When the (11-20) facet of B1 C1 Sc1 (space group P63/mmc) (4.4-Å-thick slab) is calculated with LDA, the average DOS within approximately ±0.2 eV of the Fermi level is 0.500 states/eV per atom.
We ran PBE+D3 on an ultrathin sheet of tin beryllium sulfide SnBeS2 (space group Cm) (3L) (remark: doubtful) and found that its electron affinity χ is 4.47 eV.
We ran PBEsol on the (11-20) facet of nickel cobalt silicide NiCo2Si6 (space group P-3m1) (5.6-Å-thick slab) and found that its work function is 4.90 eV.
We ran PBEsol on As1 K2 Mg2 Sb1 (space group Imma) and found that its calculated density is 3.084 g/cm3, its ⟨d_NN⟩ is 3.011 Å, its lattice parameter a is 6.573 Å, its lattice parameter b is 6.616 Å, its c-axis lattice parameter is 16.02 Å and its avg. distance from As to its 4 NNs is 2.721 Å.
When the (10-10) surface of Li6AgZn (space group R-3m) (6.5 Å film) is calculated with PBEsol, the surface energy is 0.72 J m⁻².
When Ga1 In1 S1 Se1 (space group R3m) is calculated with PBEsol+D3(BJ), the calculated largest E_g near the Fermi energy is 0.678 eV and the calculated occupied-unoccupied gap is 0.678 eV.
We ran PBE on the (010) facet of yttrium scandium indium nitride YScInN3 (space group Imm2) (9.5-Å-thick slab) and found that its surface energy is 0.87 J m⁻².
We ran r²SCAN on a neutral Te-on-Cd antisite (next to 1 S, 1 Se and 2 Te) in Cd4S2SeTe (space group Pm) (32-atom cell) and found that its average outward relaxation of the first-neighbor shell around the defect is 0.079 Å and its greatest distance moved by any host atom is 0.511 Å.
When the (11-20) facet of lithium tantalum niobium oxide Li2TaNbO6 (space group R-3) (5.2-Å-thick slab) is calculated with PBE, the electron affinity χ is 3.66 eV.
We ran PBEsol on the (001) facet of TiAu4 intermetallic (space group I4/m) (5.9-Å-thick slab) and found that its average DOS within approximately ±0.2 eV of the Fermi level is 0.934 states/eV per atom.
When an ultrathin sheet of tin magnesium oxide SnMgO2 (space group Aem2) (thickness 1 layer) is calculated with rev-vdW-DF2, the electron affinity χ is 3.38 eV.
When the (11-20) facet of Ga1 P1 S1 Zn1 (space group R3m) (7.6-Å-thick slab) is calculated with r²SCAN, the electron affinity χ is 3.66 eV.
We ran r²SCAN on In_Cd in cadmium tin fluoride CdSnF6 (space group R-3) (site fraction 1/4) and found that its substitution energy is 0.58 eV.
We ran PBE on the (100) surface of PdNiSi2 (space group P21) (4.5 Å film) and found that its average DOS within approximately ±0.2 eV of the Fermi level is 0.407 states/eV per atom.
We ran vdW-DF-cx on v_S^{×} in cobalt tin sulfide Co3Sn2S2 (space group R-3m) (periodic cell with 28 atoms) and found that its calculated occupied-unoccupied gap is 0.000 eV.
When P_C (site 3 of 6) in C6 Si5 Ta1 (space group P3m1) (site fraction 1/24) is calculated with r²SCAN, the substitution energy is 1.70 eV.